Computed values

TaI2Cl3 [P-1], interstitial H
functional: r2SCAN+rVV10 with HSE06 band edges
zero-phonon line for hole capture in charge state 0: 1.46 eV
relaxation energy for hole capture in charge state 0: 0.37 eV
mean phonon energy E$_{ph}$ for capture of a hole by the 0 charge state: 40 meV
classical energy barrier for hole capture by multiphonon emission at charge 0: 0.81 eV
luminescence band maximum for radiative capture of a hole by the defect with charge 0: 1.09 eV
PL band width W(300 K) for hole capture by the 0 state: 0.36 eV

MgCN2 [R-3m], Li on Mg's site
functional: r2SCAN with HSE06 band edges
remark: further charges may be stable
zero-phonon line for electron capture in charge state 0: 4.14 eV
reorganization energy for electron capture by the q = 0 defect: 0.75 eV
mean phonon energy of the q → q − 1 electron-capture transition with q = 0: 57 meV
lower bound to the Huang-Rhys S factor for electron capture at a centre in charge state 0: 13.3
classical ΔE$_{b}$ for nonradiative electron capture at charge 0: 3.80 eV
peak emission energy E$_{em}$ for electron capture at charge 0 (if radiative): 3.39 eV

triclinic Ca1 Hf1 O7 Ti2 [#2], vacant oxygen site (Va$_{O}$), lattice site 2i, frac. coords [0.07, 0.22, 0.79]
functional: r2SCAN with HSE06 band edges
remark: further charges may be stable
zero-phonon line for hole capture in charge state +1: 3.72 eV
relaxation energy for hole capture in charge state +1: 0.47 eV
mean phonon energy E$_{ph}$ for capture of a hole by the +1 charge state: 78 meV
lower bound to the Huang-Rhys S factor for hole capture at a centre in charge state +1: 6.0
classical energy barrier for hole capture by multiphonon emission at charge +1: 5.68 eV
luminescence band maximum for radiative capture of a hole by the defect with charge +1: 3.25 eV

tetragonal Na1 Rb1 S1 [#129], vanadium-on-sodium substitution
functional: r2SCAN+rVV10 with HSE06 band edges
remark: further charges may be stable
zero-phonon line for electron capture in charge state +2: 1.78 eV
reorganization energy for electron capture by the q = +2 defect: 0.85 eV
mean phonon energy of the q → q − 1 electron-capture transition with q = +2: 24 meV
lower bound to the Huang-Rhys S factor for electron capture at a centre in charge state +2: 35.9
classical ΔE$_{b}$ for nonradiative electron capture at charge +2: 0.25 eV
peak emission energy E$_{em}$ for electron capture at charge +2 (if radiative): 0.92 eV

CeSiO4 [I41/amd], Cl on O's site
functional: r2SCAN with HSE06 band edges
remark: further charges may be stable
zero-phonon line for hole capture in charge state 0: 2.51 eV
relaxation energy for hole capture in charge state 0: 0.52 eV
mean phonon energy E$_{ph}$ for capture of a hole by the 0 charge state: 77 meV
lower bound to the Huang-Rhys S factor for hole capture at a centre in charge state 0: 6.7
classical energy barrier for hole capture by multiphonon emission at charge 0: 1.92 eV
luminescence band maximum for radiative capture of a hole by the defect with charge 0: 1.99 eV

monoclinic Cu1 Se2 Y1 [#10], vacant selenium site (Va$_{Se}$), crystallographic site 2n, (x, y, z) = (0.26, 0.5, 0.17)
functional: r2SCAN with HSE06 band edges
zero-phonon line for hole capture in charge state +1: 0.90 eV
relaxation energy for hole capture in charge state +1: 0.40 eV
mean phonon energy E$_{ph}$ for capture of a hole by the +1 charge state: 17 meV
lower bound to the Huang-Rhys S factor for hole capture at a centre in charge state +1: 23.2
classical energy barrier for hole capture by multiphonon emission at charge +1: 0.16 eV
luminescence band maximum for radiative capture of a hole by the defect with charge +1: 0.50 eV

orthorhombic O3 Sn1 Sr1 [#74], lithium-on-strontium substitution (Li$_{Sr}$)
functional: r2SCAN with HSE06 band edges
remark: The perfect crystal gains by a distortion that a defect or a carrier set off in another calculation, so it is probably unstable at 0 K, and these numbers are for the undistorted form
zero-phonon line for electron capture in charge state 0: 2.50 eV
reorganization energy for electron capture by the q = 0 defect: 0.97 eV
mean phonon energy of the q → q − 1 electron-capture transition with q = 0: 51 meV
lower bound to the Huang-Rhys S factor for electron capture at a centre in charge state 0: 19.2
classical ΔE$_{b}$ for nonradiative electron capture at charge 0: 0.60 eV
peak emission energy E$_{em}$ for electron capture at charge 0 (if radiative): 1.53 eV

Ca2VO4Cl [Pbcm], Li on Ca's site, site 4d at 0.36 0.53 0.25
functional: r2SCAN with HSE06 band edges
remark: further charges may be stable
zero-phonon line for electron capture in charge state 0: 3.38 eV
reorganization energy for electron capture by the q = 0 defect: 1.48 eV
mean phonon energy of the q → q − 1 electron-capture transition with q = 0: 34 meV
lower bound to the Huang-Rhys S factor for electron capture at a centre in charge state 0: 43.0
classical ΔE$_{b}$ for nonradiative electron capture at charge 0: 0.61 eV
peak emission energy E$_{em}$ for electron capture at charge 0 (if radiative): 1.90 eV

clinoenstatite (MgSiO$_{3}$) [#14], lithium-on-magnesium substitution (Li$_{Mg}$), 4e Wyckoff site, (x, y, z) = (0.24, 0.01, 0.46)
functional: hybrid DFT (HSE06)
remark: further charges may be stable
zero-phonon line for electron capture in charge state 0: 5.69 eV
reorganization energy for electron capture by the q = 0 defect: 1.47 eV
mean phonon energy of the q → q − 1 electron-capture transition with q = 0: 85 meV
lower bound to the Huang-Rhys S factor for electron capture at a centre in charge state 0: 17.3
classical ΔE$_{b}$ for nonradiative electron capture at charge 0: 3.03 eV
peak emission energy E$_{em}$ for electron capture at charge 0 (if radiative): 4.22 eV

orthorhombic Al4 C1 O4 [#36], boron-on-carbon substitution (B$_{C}$)
functional: r2SCAN with HSE06 band edges
remark: further charges may be stable
zero-phonon line for hole capture in charge state -1: 2.83 eV
relaxation energy for hole capture in charge state -1: 0.94 eV
mean phonon energy E$_{ph}$ for capture of a hole by the -1 charge state: 76 meV
lower bound to the Huang-Rhys S factor for hole capture at a centre in charge state -1: 12.4
classical energy barrier for hole capture by multiphonon emission at charge -1: 0.95 eV
luminescence band maximum for radiative capture of a hole by the defect with charge -1: 1.89 eV

kyanite-type Al$_{2}$GeO$_{5}$, vacant oxygen site (Va$_{O}$), lattice site 2i, frac. coords [0.25, 0.51, 0.73]
functional: r2SCAN with HSE06 band edges
remark: further charges may be stable
zero-phonon line for electron capture in charge state +2: 3.04 eV
reorganization energy for electron capture by the q = +2 defect: 2.59 eV
mean phonon energy of the q → q − 1 electron-capture transition with q = +2: 19 meV
lower bound to the Huang-Rhys S factor for electron capture at a centre in charge state +2: 138.3
classical ΔE$_{b}$ for nonradiative electron capture at charge +2: 0.02 eV

monoclinic As1 Mg2 P3 Si2 [#5], oxygen-on-arsenic substitution (O$_{As}$)
functional: r2SCAN with HSE06 band edges
zero-phonon line for hole capture in charge state 0: 0.98 eV
relaxation energy for hole capture in charge state 0: 0.44 eV
mean phonon energy E$_{ph}$ for capture of a hole by the 0 charge state: 35 meV
classical energy barrier for hole capture by multiphonon emission at charge 0: 0.17 eV
luminescence band maximum for radiative capture of a hole by the defect with charge 0: 0.54 eV
PL band width W(300 K) for hole capture by the 0 state: 0.38 eV